## BiSbTe₃, 2D form, isotropic in-plane strain of +1%
DFT (PBEsol) results
remark: without LO-TO splitting
highest optical phonon frequency at Γ: 166 cm-1

## ZrSe₂ in Fm-3m
vdW-DF-cx results
lowest zone-center optical phonon frequency (negative if imaginary): 120.2 cm-1